Computed values

| crystal | space group | system | experiment | method | remark | result |
|---|---|---|---|---|---|---|
| fcc Rh | - | (311) slab, 3.4 Å thick | - | PBEsol | - | mean distance to the nearest neighbour 2.545 Å; distance between the film's outermost nuclei 2.070 Å; shortest distance between two atoms 2.527 Å |
| sodium lithium manganese chloride Na4Li2MnCl8 | #139 | S-for-Cl substitution (next to 2 Li and 4 Na), substitution level 1/16 | - | r2SCAN | doubtful: the moment doesn't fit the electron count, so bands are partly filled on this k-mesh | calculated widest gap near the Fermi level 3.324 eV; calculated gap between filled and empty levels 0.000 eV |
| ordered Hf0.5Ti0.5O2 | #7 | - | Hf0.5Ti0.5O2 (orthorhombic, Pbcn): optical gap = 3.42 eV (film, as deposited, indirect allowed transition, XPS Hf:Ti 0.48:0.52, optical absorption) | optB88-vdW | - | calculated band gap 3.17 eV |
| Ge3Si5 | R3m | Ga substituting for Ge (site 3 of 3), 1 in 12 | - | PBE | - | substitution energy 0.49 eV |
| GeSb2Se2Te2 | #160 | atomically thin sheet, number of layers: 1 | - | optB88-vdW | doubtful | ionization energy 5.09 eV |
| MgGeFe4O8 | #216 | neutral Fe monovacancy, pure-element reservoirs, 28-atom supercell | - | PBEsol | doubtful | defect formation energy 1.32 eV |
| Mn-Pd-Au compound Mn3Pd2Au | #65 | (010) slab, 18.1 Å thick | - | PBE | - | work function 4.10 eV |
| ordered GaP0.5Sb0.5 | #122 | - | - | PBEsol | - | bulk modulus 66 GPa |